- tetragonal (P42/nmc) ZrO₂:B with B at a cation-site fraction of 6.25% and compensating V_O at an O-site fraction of 1.56%, 0 GPa, Zr₃₀B₂O₆₃ quasirandom supercell, single configuration: HSE06 on r2SCAN+rVV10 geometries (remark: not checked against measurements; the tetragonal cell is distorted, and is tetragonal only on average) highest occupied state relative to that of the ferroelectric Pca2_1 phase (anion alignment) 0.01 eV, conduction band minimum relative to that of the polar Pca21 phase (aligned at the anions) 0.15 eV
- tetragonal (P42/nmc) HfO₂:Al with Al at a cation-site fraction of 6.25% and compensating V_O at an O-site fraction of 1.56%, 0 GPa, Hf₃₀Al₂O₆₃ quasirandom supercell, single configuration: HSE06 on r2SCAN+rVV10 geometries (remark: not checked against measurements; the tetragonal cell is distorted, and is tetragonal only on average) highest occupied state relative to that of the ferroelectric Pca2_1 phase (anion alignment) -0.05 eV, conduction band minimum relative to that of the polar Pca21 phase (aligned at the anions) 0.44 eV
- monoclinic (P21/c) ZrO2 with Si on 6.25% of the cation sites and uncompensated vacancies on 1.56% of the O sites, stress-free, one quasi-random Zr30Si2O63 cell: HSE06 on r2SCAN+rVV10 geometries (remark: not checked against measurements) highest occupied state relative to that of the ferroelectric Pca2_1 phase (anion alignment) -1.37 eV, conduction band minimum relative to that of the polar Pca21 phase (aligned at the anions) -0.09 eV
- antipolar Pbca phase of HfO₂ with Bi substituted on 6.25% of the cation sites and 1.56% of the O sites vacant for charge compensation, 0 GPa, Hf₃₀Bi₂O₆₃ quasirandom supercell, single configuration: HSE06 on r2SCAN+rVV10 geometries (remark: not checked against measurements) highest occupied state relative to that of the ferroelectric Pca2_1 phase (anion alignment) 0.04 eV, conduction band minimum relative to that of the polar Pca21 phase (aligned at the anions) -0.03 eV
- tetragonal (P42/nmc) ZrO₂:Ni with Ni at a cation-site fraction of 6.25% and compensating V_O at an O-site fraction of 3.12%, 0 GPa, Zr₃₀Ni₂O₆₂ quasirandom supercell, single configuration: HSE06 on r2SCAN+rVV10 geometries (remark: not checked against measurements) highest occupied state relative to that of the ferroelectric Pca2_1 phase (anion alignment) -0.10 eV, conduction band minimum relative to that of the polar Pca21 phase (aligned at the anions) 0.39 eV
- Al-Ta co-doped m-HfO₂ (P21/c), 6.25 cat% Al and 6.25 cat% Ta, 0 GPa, Hf₂₈Al₂Ta₂O₆₄ quasirandom supercell, single configuration: HSE06 on r2SCAN+rVV10 geometries (remark: not checked against measurements) highest occupied state relative to that of the ferroelectric Pca2_1 phase (anion alignment) 0.05 eV, conduction band minimum relative to that of the polar Pca21 phase (aligned at the anions) -0.17 eV
- tetragonal (P42/nmc) ZrO₂:Co with Co at a cation-site fraction of 9.38% and compensating V_O at an O-site fraction of 4.69%, 0 GPa, Zr₂₉Co₃O₆₁ quasirandom supercell, single configuration: HSE06 on r2SCAN+rVV10 geometries (remark: not checked against measurements) highest occupied state relative to that of the ferroelectric Pca2_1 phase (anion alignment) 0.01 eV, conduction band minimum relative to that of the polar Pca21 phase (aligned at the anions) 0.03 eV
- P21/c HfO₂ with 12.5% of the cations replaced by Y, charge-balanced by O vacancies at 3.12% site concentration, 0 GPa, Hf₂₈Y₄O₆₂ quasirandom supercell, single configuration: HSE06 on r2SCAN+rVV10 geometries (remark: not checked against measurements) highest occupied state relative to that of the ferroelectric Pca2_1 phase (anion alignment) -0.01 eV, conduction band minimum relative to that of the polar Pca21 phase (aligned at the anions) -0.14 eV
- Ge-doped t-ZrO₂ (P42/nmc) with 6.25% cation substitution and 1.56% of O sites vacant, the vacancies left uncompensated, 0 GPa, Zr₃₀Ge₂O₆₃ quasirandom supercell, single configuration: HSE06 on r2SCAN+rVV10 geometries (remark: not checked against measurements) highest occupied state relative to that of the ferroelectric Pca2_1 phase (anion alignment) 0.24 eV, conduction band minimum relative to that of the polar Pca21 phase (aligned at the anions) 0.51 eV
- monoclinic P21/c HfO₂ with 12.5% of the cation sites substituted by Mo and 6.25% left vacant for charge compensation, 0 GPa, Hf₂₆Mo₄O₆₄ quasirandom supercell, single configuration: HSE06 on r2SCAN+rVV10 geometries (remark: not checked against measurements) highest occupied state relative to that of the ferroelectric Pca2_1 phase (anion alignment) 0.05 eV, conduction band minimum relative to that of the polar Pca21 phase (aligned at the anions) -0.53 eV
- Al-V co-doped m-ZrO₂ (P21/c), 9.38 cat% Al and 9.38 cat% V, 0 GPa, Zr₂₆Al₃V₃O₆₄ quasirandom supercell, single configuration: HSE06 on r2SCAN+rVV10 geometries (remark: not checked against measurements; the polar phase is strongly distorted) highest occupied state relative to that of the ferroelectric Pca2_1 phase (anion alignment) 0.07 eV, conduction band minimum relative to that of the polar Pca21 phase (aligned at the anions) 0.30 eV
- Ce-doped m-HfO₂ (P21/c, 6.25% of cation sites) with layer-by-layer dopant filling of adjacent cation planes normal to the polar phase's c axis, fully relaxed Hf₃₀Ce₂O₆₄ supercell: HSE06 on r2SCAN+rVV10 geometries (remark: not checked against measurements) highest occupied state relative to that of the ferroelectric Pca2_1 phase (anion alignment) 0.01 eV, conduction band minimum relative to that of the polar Pca21 phase (aligned at the anions) -0.02 eV
- Ga-Ta co-doped m-Hf₀.₅Zr₀.₅O₂ (P21/c), 6.25 cat% Ga and 6.25 cat% Ta, 0 GPa, Hf₁₄Zr₁₄Ga₂Ta₂O₆₄ quasirandom supercell, single configuration: HSE06 on r2SCAN+rVV10 geometries (remark: not checked against measurements) highest occupied state relative to that of the ferroelectric Pca2_1 phase (anion alignment) 0.04 eV, conduction band minimum relative to that of the polar Pca21 phase (aligned at the anions) -0.22 eV
- P21/c HfO₂ with 12.5% of the cations replaced by Yb, charge-balanced by O vacancies at 3.12% site concentration, 0 GPa, Hf₂₈Yb₄O₆₂ quasirandom supercell, single configuration: HSE06 on r2SCAN+rVV10 geometries (remark: not checked against measurements; 4f levels left out) highest occupied state relative to that of the ferroelectric Pca2_1 phase (anion alignment) -0.02 eV, conduction band minimum relative to that of the polar Pca21 phase (aligned at the anions) -0.23 eV
- monoclinic (P21/c) HfO2 with La on 3.12% of the cation sites, Al on 3.12% of the cation sites and compensating vacancies on 1.56% of the O sites, stress-free, one quasi-random Hf30LaAlO63 cell: HSE06 on r2SCAN+rVV10 geometries (remark: not checked against measurements) highest occupied state relative to that of the ferroelectric Pca2_1 phase (anion alignment) 0.07 eV, conduction band minimum relative to that of the polar Pca21 phase (aligned at the anions) -0.15 eV
- Hf₀.₅Zr₀.₅O₂ + 12.5 at.% Ce (cation basis), orthorhombic Pbca, antipolar, 0 GPa, Hf₁₄Zr₁₄Ce₄O₆₄ quasirandom supercell, single configuration: HSE06 on r2SCAN+rVV10 geometries (remark: not checked against measurements) highest occupied state relative to that of the ferroelectric Pca2_1 phase (anion alignment) -0.11 eV, conduction band minimum relative to that of the polar Pca21 phase (aligned at the anions) 0.01 eV